Calculated properties

r²SCAN gives In3Sn (P4/mmm) (remark: doubtful) a DOS within ~0.4 eV of E_F of 0.458 states/eV per atom.

rMS-RPBEl gives a neutral zirconium monovacancy (V_Zr) in hexagonal ZnZr₂N (P6₃/mmc) (32-atom simulation cell) a DOS within ~0.4 eV of E_F of 0.513 states/eV per atom.

HSE06 gives a neutral C vacancy (next to 1 Fe) in Y2FeC2 (C2/m) (30-atom cell) a DOS within ~0.4 eV of E_F of 0.307 states/eV per atom, a spin polarisation in the vicinity of the Fermi level of -20.00 %, a net μ_spin per cell of 12.11 μ_B and a highest spin magnetic moment among all atomic sites of 2.759 μ_B.

HSEsol predicts that antimony on the tin site (Sb_Sn) (5-fold site) in orthorhombic Sn₂Rh₂Sr (Cmme) (on 1 of 12 sublattice sites) has a DOS within ~0.4 eV of E_F of 0.455 states/eV per atom.

PBEsol gives Ga substituting for Sn in A15 Nb3Sn (Pm-3n) (1 in 8) a DOS within ~0.4 eV of E_F of 1.167 states/eV per atom.

HSE06 predicts that a neutral scandium-on-ruthenium antisite (Sc_Ru) in cubic RuScK₂O₆ (Fm-3m) (40-atom simulation cell) has a DOS within ~0.4 eV of E_F of 0.387 states/eV per atom.

r2SCAN-L predicts that lutetium on the gold site (Lu_Au) in A15 AuV₃ (dopant: Lu, 25%) has a DOS within ~0.4 eV of E_F of 1.311 states/eV per atom.

r²SCAN gives Heusler MnNi2Sb (Fm-3m) a DOS within ~0.4 eV of E_F of 0.477 states/eV per atom, a spin polarisation in the vicinity of the Fermi level of -12.86 % and a highest spin magnetic moment among all atomic sites of 3.850 μ_B.

PBEsol predicts that Ge substituting for Al in NiAl2O4 (Fd-3m) (1 in 16) has a DOS within ~0.4 eV of E_F of 0.436 states/eV per atom, a spin polarisation in the vicinity of the Fermi level of -99.95 %, a net μ_spin per cell of 15 μ_B and a highest spin magnetic moment among all atomic sites of 1.495 μ_B.

BLYP gives Sr4Al3Ga3 (Amm2) a DOS within ~0.4 eV of E_F of 0.617 states/eV per atom.

HSE06+D3(BJ) predicts that the neutral tellurium self-interstitial (Teᵢ) in orthorhombic ReMo₃S₆Te₂ (Pmm2) (24-atom simulation cell) has a DOS within ~0.4 eV of E_F of 0.136 states/eV per atom.

HLE17 predicts that Mg6Pt8ZnCd (Cmmm) has a DOS within ~0.4 eV of E_F of 0.234 states/eV per atom.

SG4 gives a neutral aluminum-on-ruthenium antisite (Al_Ru) (site 2 of 3) in triclinic Al₃Ru₅Ta₂ (P-1) (30-atom simulation cell) a DOS within ~0.4 eV of E_F of 0.332 states/eV per atom.

r2SCAN-L predicts that monoclinic Zn₃Ag₂Au₆ (C2/m) has a DOS within ~0.4 eV of E_F of 0.253 states/eV per atom.

r²SCAN predicts that aluminum on the gallium site (Al_Ga) (site 4 of 4) in tetragonal Ga₉TiSc₂ (P4/mmm) (on 1 of 18 sublattice sites) has a DOS within ~0.4 eV of E_F of 0.372 states/eV per atom.

r²SCAN gives triclinic In₆IrSe₂S (P1) a DOS within ~0.4 eV of E_F of 0.217 states/eV per atom, an isotropic shear modulus μ (Hill approximation) of 14.30 GPa, an isotropic Young's modulus in the Voigt–Reuss–Hill (VRH) scheme of 37.04 GPa and a Voigt-Reuss-Hill Poisson ratio ν_VRH of 0.295.

HSE06 gives tetragonal Pd₄Y₃Mg (P4/mmm) a DOS within ~0.4 eV of E_F of 0.428 states/eV per atom.

r²SCAN predicts that Cl substituting for O in Y2BiO2 (I4/mmm) (1 in 10) has a DOS within ~0.4 eV of E_F of 0.105 states/eV per atom.

HSEsol predicts that chlorine on the selenium site (Cl_Se) (site 2 of 3) in monoclinic Y₆AsSe₅ (C2/m) (on 1 of 15 sublattice sites) has a DOS within ~0.4 eV of E_F of 0.395 states/eV per atom.

PBEsol predicts that P substituting for C (site 1 of 3) in Nb6C3N (R3) (1 in 12) has a DOS within ~0.4 eV of E_F of 0.436 states/eV per atom.

PBEsol predicts that Ga substituting for Al in LaAg6Al2 (P4/mmm) (1 in 8) has a DOS within ~0.4 eV of E_F of 0.440 states/eV per atom.

PBEsol gives cobalt on the nickel site (Co_Ni) (3-fold site) in rhombohedral AgNi₂IrO₆ (R3) (dopant: Co, 25%) a DOS within ~0.4 eV of E_F of 0.728 states/eV per atom, a spin polarisation in the vicinity of the Fermi level of -13.96 %, a net μ_spin per cell of 2.974 μ_B and a highest spin magnetic moment among all atomic sites of 2.108 μ_B.

HSE06 predicts that a neutral interstitial hydrogen atom (Hᵢ) in rhombohedral MoNbTi₆C₄ (R3m) (24-atom simulation cell) has a DOS within ~0.4 eV of E_F of 0.484 states/eV per atom.

WC gives calcium on the barium site (Ca_Ba) in orthorhombic Ga₄AgAu₃Ba₂ (C222) (on 1 of 6 sublattice sites) a DOS within ~0.4 eV of E_F of 0.501 states/eV per atom.

r²SCAN predicts that Cu8Au (Immm) has a DOS within ~0.4 eV of E_F of 0.277 states/eV per atom.

rev-vdW-DF2 predicts that monoclinic Sc₆Te₂Se (C2/m) has a DOS within ~0.4 eV of E_F of 0.913 states/eV per atom.

rev-vdW-DF2 predicts that calcium on the niobium site (Ca_Nb) in 2H-NbSe₂ (P6₃/mmc) (on 1 of 8 sublattice sites) (remark: doubtful: the cells may differ in a second way, such as a distortion that only some of them made, so their differences needn't come from the stated change) has a DOS within ~0.4 eV of E_F of 0.662 states/eV per atom.

HSE06 gives cerium on the lanthanum site (Ce_La) in tetragonal La₂MgSi₂ (P4/mbm) (on 1 of 12 sublattice sites) a DOS within ~0.4 eV of E_F of 0.291 states/eV per atom, a spin polarisation in the vicinity of the Fermi level of 0.31 %, a net μ_spin per cell of 1.114 μ_B and a highest spin magnetic moment among all atomic sites of 0.997 μ_B.

r2SCAN+SOC gives monoclinic Ag₂Au₃Ba₃ (P2₁/m) a DOS within ~0.4 eV of E_F of 0.445 states/eV per atom.

r2SCAN-L gives indium on the titanium site (In_Ti) in trigonal Ti₂ZrTe₆ (P-31m) (on 1 of 6 sublattice sites) a DOS within ~0.4 eV of E_F of 0.434 states/eV per atom.

HSEsol predicts that silver on the platinum site (Ag_Pt) in rhombohedral PtMg₄Si₂ (R-3m) (on 1 of 4 sublattice sites) has a DOS within ~0.4 eV of E_F of 0.276 states/eV per atom.

r²SCAN gives Si substituting for Sb (site 2 of 3) in Ga4PSb3 (R3m) (1 in 12) a DOS within ~0.4 eV of E_F of 0.132 states/eV per atom.